Computed values

| crystal | space group | case | method | remark | result |
|---|---|---|---|---|---|
| 2H-tungsten diselenide | P6_3/mmc | uniaxial [0001] strain of -3%, laterally clamped | GFN1-xTB (tight binding) | - | elastic strain energy 5.011 meV atom⁻¹; uniaxial tensile stress (negative in compression) -3.165 GPa |
| NaCl-type chromium monocarbide | - | (110) biaxial strain, ε∥ = +1.6%, ε⊥ = 0 | revTPSS | - | magnetization M 0.87 μ_B/atom |
| LaAgNiZn | R3m | - | PBEsol | - | ρ0λ averaged over transport directions 13.09 10⁻¹⁶ Ω m²; ρλ perpendicular to the c-axis 10.66 10⁻¹⁶ Ω m²; out-of-plane (c-axis) ρλ product 23.98 10⁻¹⁶ Ω m²; isotropic Poisson ratio (VRH) 0.350; polycrystalline longitudinal elastic wave velocity vl 3.871 km s⁻¹; transverse wave speed cT in a polycrystalline solid 1.858 km s⁻¹ |
| LiScSn2O6 | R3 | uniaxial strain ε = -1.2% along [0001] | r²SCAN+rVV10 | - | elastic strain energy 0.997 meV atom⁻¹; uniaxial tensile stress (negative in compression) -2.334 GPa |
| ordered Co2Ga0.5Al0.5Sn | Pmmm | - | r²SCAN | - | atomic volume 13.4 A^3/atom |
| MoRuIrO6 | P3m1 | - | r²SCAN | - | E_form -1.14 eV atom⁻¹ |
| ordered In0.8Al0.2P0.2Sb0.8 | R3m | - | optB86b-vdW | doubtful: it includes the strain energy of another functional's geometry | E_form -0.07 eV atom⁻¹ |
| ZrAuAg4 | P6/mmm | - | PBEsol | - | C33 280.4 GPa; C44 13.29 GPa; isotropic Poisson ratio (VRH) 0.385; polycrystalline longitudinal elastic wave velocity vl 3.910 km s⁻¹; transverse wave speed cT in a polycrystalline solid 1.693 km s⁻¹; ΘD (elastic) 218.9 K |
| CdPb2S3 | Immm | -0.8% (001) biaxial strain | r²SCAN | - | a 4.023 Å; cell length b 5.847 Å; unit-cell edge length c 12.39 Å; ρ_calc 7.097 g/cc; mean NN distance 2.800 Å; shortest S–neighbor distance in the first coordination shell 2.721 Å |
| TiVW2N2 | Imm2 | - | PBEsol | - | electronic DOS in a window of about ±0.2 eV centered on the Fermi energy 0.485 states/eV per atom; isotropic shear modulus μ (Hill approximation) 160.3 GPa; VRH Young's modulus 406.7 GPa; direction-averaged Drude plasma frequency 4.428 eV; ρ0λ averaged over transport directions 10.79 10⁻¹⁶ Ω m²; isotropic Poisson ratio (VRH) 0.269 |
| YNbGe | P4/nmm | - | HSE06 | - | atomic volume 21.1 A^3/atom |
| LiTlZrF6 | P312 | -1.5% (0001) biaxial strain | AM05 | - | theoretical lowest direct bandgap 5.706 eV |